DFT results

optB86b-vdW on r²SCAN geometries predicts that a ruthenium-for-silicon substitution in tantalum disilicide (space group P6222) (remark: not checked against measurements) has a dissolution energy of Ru with elemental bulk Ru and Si as reference states of 1.42 eV.
DD-PBE0 on r²SCAN geometries predicts that an extra Ga atom in amorphous Al2O3 (charge +3, Fermi level at mid-gap, mean over cells' lowest sites) (remark: not checked against measurements; a learned potential made the glass) has a solution energy relative to a free Ga atom of -2.61 eV.
PBEsol on r²SCAN geometries gives a platinum-for-aluminum substitution in ruthenium aluminide (space group Pm-3m) (remark: not checked against measurements) a dissolution energy of Pt with elemental bulk Pt and Al as reference states of 1.76 eV.
RPBE on rescaled r²SCAN geometries predicts that one oxygen atom captured by a single vacancy in aluminum (space group Fm-3m) (O coordinated by 3 Al, vacancy formation energy included, O referenced to gas-phase O2) (remark: not checked against measurements) has an energy of solution ΔE_sol (ZPE not included) of -2.48 eV and an energy of solution corrected for zero-point vibrations using r2SCAN frequencies of -2.44 eV.
PBEsol on rescaled r²SCAN geometries gives H at a vacancy trap on the B sublattice of tantalum diboride (space group P6/mmm) (H adjacent to 3 Ta and 4 B, including the cost of creating the B vacancy, relative to gas-phase H2 and pure boron) (remark: not checked against measurements; the real crystal is probably full of vacancies, unlike this ideal one) an energy of solution ΔE_sol (ZPE not included) of 0.48 eV and an energy of solution corrected for zero-point vibrations using r2SCAN frequencies of 0.56 eV.
RPBE on rescaled r²SCAN geometries predicts that H trapped at a vacancy of Al in V2AlC (space group P63/mmc) (H next to 3 V, including the vacancy's formation, H taken from H2 gas, removed Al referred to the pure element) (remark: not checked against measurements) has an energy of solution ΔE_sol (ZPE not included) of 2.12 eV and an energy of solution corrected for zero-point vibrations using r2SCAN frequencies of 2.19 eV.
PBEsol on r²SCAN geometries gives an extra Mo atom in amorphous SiO2 with one OH group per six Si (q = 0, ensemble mean over amorphous models, lowest-energy site in each) (remark: not checked against measurements; the glass is a bond-switching model) a solution energy with respect to elemental bulk Mo of 3.59 eV and a solution energy relative to a free Mo atom of -3.53 eV.
PBEsol on r²SCAN geometries predicts that Ni on N's site in ZrN (space group Fm-3m) (remark: not checked against measurements) has a Ni impurity formation energy, referenced to bulk Ni and N2 of 4.90 eV.
DD-PBE0 on r²SCAN geometries gives an extra In atom in hydrogenated amorphous carbon (a-C:H) with 36% H (charge +1, Fermi level at mid-gap, mean over cells' lowest sites) (remark: not checked against measurements; the glass is a bond-switching model) a solution energy relative to a free In atom of -0.25 eV.
r²SCAN on r²SCAN+rVV10 geometries predicts that one Ar atom in Si3N4 glass (at the minimum-energy site of one simulation cell, centre 2.66 Å from the closest atom of the guest-free glass, closest contact Ar···N = 2.79 Å) (remark: not checked against measurements; a learned potential made the glass) has an E(host + dissolved gas) − E(host) − E(free gas) of 1.29 eV.
r²SCAN+rVV10 on rescaled r²SCAN geometries gives F at a vacancy trap on the Rh sublattice of rhodium aluminide (space group Pm-3m) (relative to the defect-free crystal, F adjacent to 2 Al, HF as F source and H2 as by-product, pure Rh as reservoir for the removed Rh) (remark: not checked against measurements) an energy of solution ΔE_sol (ZPE not included) of 2.85 eV and an energy of solution corrected for zero-point vibrations using r2SCAN frequencies of 2.77 eV.
RPBE on r²SCAN geometries gives a gold interstitial in dimolybdenum nitride (space group I41/amd) (remark: not checked against measurements; the host's order may not be its lowest; the perfect host can distort, which makes this less sure; the ideal crystal is unstable in this method; a lower, rearranged form of the interstitial may be missing) an Au defect formation energy (reference: elemental bulk Au) of 5.33 eV.
r2SCAN gives one Zn interstitial in porous carbon-doped oxide (SiCOH) with a methyl-to-Si ratio of 2/3 (charge q = +1, EF − E_VBM = Eg/2, mean of the per-cell minimum-energy sites) (remark: not checked against measurements; the glass is a bond-switching model) a solution energy with respect to elemental bulk Zn of 2.54 eV and a solution energy relative to a free Zn atom of 1.06 eV.
PBEsol on r²SCAN geometries gives a silicon-for-carbon substitution in tantalum carbide (space group Fm-3m) (Δμi ≤ 0 and vacancy E_f ≥ 0 as the only bounds on the rich limits, no limits from other compounds) (remark: not checked against measurements) a dissolution energy of Si from bulk Si (Ta-rich) of 3.38 eV and a dissolution energy of Si from bulk Si (C-rich) of 3.81 eV.
PBEsol on r²SCAN geometries predicts that a single interstitial Ti atom in a-WSi2 (relaxed from the largest voids, site-averaged) (remark: not checked against measurements; a learned potential made the glass) has a solution energy with respect to elemental bulk Ti of -1.33 eV.
PBEsol on r²SCAN geometries gives a single interstitial Cd atom in a-SiO2 (q = 0, ensemble mean over amorphous models, lowest-energy site in each) (remark: not checked against measurements; a learned potential made the glass) a solution energy with respect to elemental bulk Cd of 1.18 eV and a solution energy relative to a free Cd atom of -0.02 eV.
PBEsol on r²SCAN geometries predicts that a single interstitial P atom in a-Ti37Al27C36 (relaxed from the largest voids, site-averaged) (remark: not checked against measurements; a learned potential made the glass) has a solution energy with respect to elemental bulk P of -0.77 eV.
r2SCAN gives one phosphorus atom captured by a single vacancy in ruthenium (space group P63/mmc) (P coordinated by 12 Ru, vacancy formation energy included, P referenced to gas-phase P2) (remark: not checked against measurements) an energy of solution ΔE_sol (ZPE not included) of -0.61 eV and a zero-point-corrected energy of solution ΔE_sol of -0.62 eV.
PBE0-D3(BJ) on r²SCAN+rVV10 geometries predicts that one Kr atom in Si42C10O64 model of amorphous silicon oxycarbide containing 9 at.% carbon and no hydrogen (at the minimum-energy site of one simulation cell, centre 3.49 Å from the closest atom of the guest-free glass, closest contact Kr···O = 3.49 Å) (remark: not checked against measurements; the glass is a bond-switching model) has an E(host + dissolved gas) − E(host) − E(free gas) of -0.34 eV.
r²SCAN+rVV10 gives one He atom in HfAl2O5 glass (at the minimum-energy site of one simulation cell, centre 2.28 Å from the closest atom of the guest-free glass, closest contact He···O = 2.36 Å) (remark: not checked against measurements; a learned potential made the glass) an E(host + dissolved gas) − E(host) − E(free gas) of 0.29 eV and a zero-point energy correction to the solution energy of 0.06 eV.
DD-PBE0 on r²SCAN geometries gives Ru_i in a-SiCN:H ([H] = 21 at.%) (charge q = +2, EF − E_VBM = Eg/2, mean of the per-cell minimum-energy sites) (remark: not checked against measurements; the glass is a bond-switching model; charge or spin leaves the guest in some cells; the guest binds to a flaw of the glass in some cells; the glass settled further in some cells; this method may prefer other sites) a solution energy relative to a free Ru atom of -2.53 eV.
optB86b-vdW on r²SCAN geometries gives a magnesium interstitial in tungsten carbide (space group P-6m2) (remark: not checked against measurements) a Mg defect formation energy (reference: elemental bulk Mg) of 8.75 eV.
r2SCAN gives a single interstitial Cu atom in a-Ta36Si14N50 (relaxed from the largest voids, site-averaged) (remark: not checked against measurements; a learned potential made the glass; the glass settled further at some sites) a solution energy with respect to elemental bulk Cu of 0.73 eV.
r²SCAN on r²SCAN+rVV10 geometries gives one Ar atom in hydrogenated amorphous carbon (a-C:H) with 36% H (modelled as C96H54) (at one cell's lowest site, centred 2.35 Å from the nearest atom of the undisturbed glass, closest contact Ar to H 2.44 Å) (remark: not checked against measurements; the glass is a bond-switching model) an E(host + dissolved gas) − E(host) − E(free gas) of 0.50 eV.
rev-vdW-DF2 on r²SCAN+rVV10 geometries gives one NO molecule in borophosphosilicate glass with three B and two P to 14 Si (modelled as Si28B6P4O75) (at one cell's lowest site, centred 3.02 Å from the nearest atom of the undisturbed glass, closest contact N to O 2.90 Å) (remark: not checked against measurements; the glass is a bond-switching model; the search can miss sites where the gas takes an electron or reacts) an E(host + dissolved gas) − E(host) − E(free gas) of -0.30 eV.
PBEsol on rescaled r²SCAN geometries gives a fluorine interstitial in hafnium nitride (space group Fm-3m) (most stable position, F coordination: 4 Hf + 4 N, F precursor: HF, by-product: H2) (remark: not checked against measurements) an energy of solution ΔE_sol (ZPE not included) of 3.36 eV and an energy of solution corrected for zero-point vibrations using r2SCAN frequencies of 3.35 eV.
r²SCAN on r²SCAN+rVV10 geometries gives one He atom in amorphous SiO2 of ordinary density, built by bond switching (at one cell's lowest site, centred 3.21 Å from the nearest atom of the undisturbed glass, closest contact He to O 3.21 Å) (remark: not checked against measurements; the glass is a bond-switching model) an E(host + dissolved gas) − E(host) − E(free gas) of -0.01 eV.
HSE06 on r²SCAN geometries predicts that a single interstitial Ir atom in a-SiO2 (charge q = +2, EF − E_VBM = Eg/2, mean of the per-cell minimum-energy sites) (remark: not checked against measurements; a learned potential made the glass) has a solution energy relative to a free Ir atom of 0.35 eV.
PBEsol on r²SCAN geometries gives a silver-for-nickel substitution in nickel monosilicide (space group Pnma) (Δμi ≤ 0 and vacancy E_f ≥ 0 as the only bounds on the rich limits, no limits from other compounds) (remark: not checked against measurements) a dissolution energy of Ag from bulk Ag (Ni-rich) of 2.43 eV and a dissolution energy of Ag from bulk Ag (Si-rich) of 1.25 eV.
PBEsol on r²SCAN geometries gives an iridium-for-aluminum substitution in titanium trialuminide (space group I4/mmm) (lowest-energy inequivalent site) (remark: not checked against measurements) a dissolution energy of Ir with elemental bulk Ir and Al as reference states of -0.33 eV.
r²SCAN+rVV10 predicts that one Ar atom in OSG (SiCOH) with one methyl group per Si atom (modeled as Si22C22O33H66) (at the minimum-energy site of one simulation cell, centre 2.24 Å from the closest atom of the guest-free glass, closest contact Ar···H = 2.85 Å) (remark: not checked against measurements; the glass is a bond-switching model) has an E(host + dissolved gas) − E(host) − E(free gas) of -0.18 eV and a zero-point energy correction to the solution energy of 0.01 eV.
r²SCAN on r²SCAN+rVV10 geometries gives one Ne atom in Al2O3 glass (at the minimum-energy site of one simulation cell, centre 2.34 Å from the closest atom of the guest-free glass, closest contact Ne···Al = 2.38 Å) (remark: not checked against measurements; a learned potential made the glass) an E(host + dissolved gas) − E(host) − E(free gas) of 0.52 eV.